{"formula": "monoclinic GaCuTeSe", "sg": "#9", "case": "(010)-oriented surface, outermost layer Cu, subsurface GaTeSe, from the bulk band edges", "xc": "HSE06 hybrid DFT", "electron affinity (EA) [eV]": 4.01}
{"formula": "monoclinic GdP5", "sg": "#11", "case": "(010)-oriented surface, outermost layer a half layer of GdP, subsurface P, from the bulk band edges", "xc": "HSE06 hybrid DFT", "electron affinity (EA) [eV]": 4.33}
{"formula": "monoclinic MgP4", "sg": "#14", "case": "(001)-oriented surface, outermost layer a half layer of P, subsurface 2 P, from the bulk band edges", "xc": "HSE06 hybrid DFT", "electron affinity (EA) [eV]": 4.48}
{"formula": "rhombohedral GdRbSe2", "sg": "#166", "case": "(10-11)-oriented surface, outermost layer a half layer of Rb, subsurface Se, from the bulk band edges", "xc": "r2SCAN+rVV10", "electron affinity (EA) [eV]": 2.17}
{"formula": "triclinic AuAgF5", "sg": "#2", "case": "(010)-oriented surface, outermost layer a half layer of Au, subsurface F, from the bulk band edges", "xc": "r2SCAN meta-GGA", "electron affinity (EA) [eV]": 7.68}
{"formula": "cubic NbFeSr2O6", "sg": "#225", "case": "(110)-oriented surface, outermost layer a half layer of O, subsurface Sr2FeNbO2, from the bulk band edges", "xc": "r2SCAN+U", "electron affinity (EA) [eV]": 4.04}
{"formula": "monoclinic Sn2AgYS4", "sg": "#10", "case": "(100)-oriented surface, outermost layer a half layer of AgSn, subsurface 2 S, from the bulk band edges", "xc": "HSE06 hybrid DFT", "electron affinity (EA) [eV]": 2.97}
{"formula": "monoclinic ZnMg2Te3", "sg": "#9", "case": "(33-1)-oriented surface, outermost layer ZnMg2Te3, subsurface ZnMg2Te3, from the bulk band edges", "xc": "HSE06 hybrid DFT", "electron affinity (EA) [eV]": 3.17}
{"formula": "Ba2LaBiO6", "sg": "C2/m", "case": "(100) surface, ending in 2 O over LaBi, from the bulk band edges", "xc": "r2SCAN meta-GGA", "electron affinity (EA) [eV]": 2.70}
{"formula": "half-Heusler CoTiAs", "case": "(100)-oriented surface, outermost layer a half layer of Co, subsurface TiAs, from the bulk band edges", "xc": "r2SCAN meta-GGA", "electron affinity (EA) [eV]": 2.98}
{"formula": "orthorhombic SnCu2BaSe4", "sg": "#40", "case": "(010)-oriented surface, outermost layer Se, subsurface Sn, from the bulk band edges", "xc": "r2SCAN+rVV10", "electron affinity (EA) [eV]": 4.52}
{"formula": "chalcopyrite GaCuS2", "case": "(102)-oriented surface, outermost layer GaCuS2, subsurface GaCuS2, from the bulk band edges", "xc": "HSE06 hybrid DFT", "electron affinity (EA) [eV]": 3.81}
{"formula": "Sr3(BO3)2", "sg": "R-3c", "case": "(10-11) surface, ending in O over SrBO, from the bulk band edges", "xc": "r2SCAN meta-GGA", "electron affinity (EA) [eV]": -1.13}
{"formula": "Fe2CrSi", "sg": "Fm-3m", "case": "(100) surface, ending in 2 Fe over CrSi, from the bulk band edges", "xc": "r2SCAN meta-GGA", "electron affinity (EA) [eV]": 4.08}
{"formula": "SrGa2O4", "sg": "Ama2", "case": "(100) surface, ending in GaO over O, from the bulk band edges", "xc": "HSE06 hybrid DFT", "electron affinity (EA) [eV]": 4.47}
{"formula": "orthorhombic Cd2MgSe2S", "sg": "#36", "case": "(100)-oriented surface, outermost layer CdSe, subsurface MgS, from the bulk band edges", "xc": "r2SCAN+rVV10", "electron affinity (EA) [eV]": 4.52}